PET-OMat-S (machine-learned potential) run on Sc3RhCo2Ge3 (space group Amm2), (010) surface, 16.6 Å film finished: surface energy σ = 1.78 J m⁻²
LDA run on Bi3GaS3TeSe2 (space group Pm, #6) (remark: doubtful: it includes the strain energy of another functional's geometry) finished: E_mix (ref. Bi3GaS3Te3 and Bi3GaS3Se3, both Pm) = 3.755 meV/atom
vdW-DF-cx run on Ir8Rh, film, in (100) orientation,, approx. thickness: 8 Å, orientation: {110} (parent cubic basis), substitution: Au for outermost Ir finished: electron work function = 5.37 eV
PBEsol run on V2MoB6 (space group P6/mmm, #191), neutral Mo vacancy (Vac_Mo), 54-atom supercell, referenced to the pure elements finished: defect formation enthalpy ΔHf = 0.85 eV
MACE-MPA-0 (machine-learned potential) run on Pt3PdNi4 (space group P4mm, #99) finished: cell volume per atom = 13.4 Å³ per atom
optB88-vdW run on YCoSb2 (space group P4/nmm), (101) surface, 7.8 Å film finished: electron work function = 4.28 eV
PET-OMat-S (machine-learned potential) run on SrAg2Zn2 (space group P4/nmm, #129) (remark: without LO-TO splitting) finished: maximum zone-center phonon frequency (no LO-TO splitting) = 163 cm⁻¹
HSE06 run on HfNiSi (space group R-3m, #166), Zr-for-Hf substitution (Zr_Hf) (10-fold site), dopant: Zr, 8.33% finished: avg. dopant–NN distance (10 neighbors) = 2.724 angstrom, lattice volume change on a per-atom basis = 0.155 %
PET-OMat-S (machine-learned potential) run on Ag2PbMnCl6 (space group R-3) finished: heat of formation = -1.01 eV atom⁻¹
r2SCAN run on GdTiO3 (space group Pnma, #62), (100) surface, 5.6-Å-thick slab (remark: doubtful) finished: IP = 3.33 eV
MACE-MPA-0 (machine-learned potential) run on FeNi2 (space group Cmcm) finished: isotropic shear modulus μ (Hill approximation) = 88.94 GPa, Young's modulus (Voigt–Reuss–Hill average) = 231.2 GPa, Poisson's ratio (Hill) = 0.300, longitudinal wave velocity of the polycrystalline aggregate = 6.056 km/s, isotropic aggregate VS = 3.238 km/s, θD^el = 479.8 K
MACE-MPA-0 (machine-learned potential) run on CoAl11 (space group P-3m1), Ga substituting for Co, 1 in 4 finished: substitution energy = 1.22 eV
PET-OMAD-S+D3(BJ) (machine-learned potential) run on Cs2PdHgCl6 (space group I4/mmm), (100) surface, 14.8 Å film finished: surface energy σ = 0.35 J m⁻²
r²SCAN0 run on CsAlSe2 (space group Ama2, #40) finished: calculated largest Eg near the Fermi energy = 4.663 eV, calculated E_LUMO − E_HOMO = 4.663 eV
PET-OMat-S (machine-learned potential) run on Pb3SnSe4 (space group I4/mmm, #139), (100) surface, 15.2-Å-thick slab finished: surface energy σ = 0.17 J m⁻²
BEEF-vdW run on Sr3Cu2Fe2As4 (space group P-3m1, #164), neutral Cu vacancy (V_Cu), 33 atoms per supercell finished: density of electronic states g(E) within roughly 0.4 eV on either side of the Fermi level = 0.548 states/eV per atom, spin polarisation near the Fermi level = -28.19 %, total spin moment ms of the cell = 17.2 μB, max. atomic spin moment ms = 2.759 μB
HSEsol run on VSn3S3Se5 (space group Pm), sheet, 2 layers finished: net magnetization = 0.08 μ_B/atom
rVV10 run on TaSe2 (space group Cmce), sheet, 3 layers finished: average nearest-neighbour interatomic distance = 2.633 angstrom, height difference Δz between the highest and lowest atoms = 16.38 angstrom, average spacing between adjacent layers = 6.495 angstrom
HISS+SOC run on bismuth oxyselenide (space group C2/c, #15), (100) surface, 12.4-Å-thick slab finished: calculated band gap = 2.23 eV
HSEsol run on monoclinic wolframite-type CuWO4 (space group P2/c), (010) surface, 16.6 Å film (remark: not the ground state) finished: max. atomic spin moment ms = 0.803 μB
PBEsol run on scheelite-type scandium vanadate, (001) surface, 5.3-Å-thick slab finished: surface energy σ = 0.58 J m⁻²
PBEsol run on Na3Tl2Br5 (space group C2/m), (100) surface, 12.6 Å film finished: surface energy σ = 0.22 J m⁻²
PBEsol run on InGaNAs (space group Pmm2, #25), neutral As vacancy (V_As), 32 atoms per supercell finished: density of electronic states g(E) within roughly 0.4 eV on either side of the Fermi level = 0.111 states/eV per atom
r2SCAN run on MgTiPtPd (space group F-43m, #216), neutral Pt on the Mg site (Pt_Mg), 32-atom supercell, referenced to the pure elements finished: defect formation enthalpy ΔHf = 0.31 eV